Calculated properties

tetragonal Ta₄WCr (P4/mmm) by HSE -> DOS near E_F (about ±0.4 eV) 0.852 states/eV per atom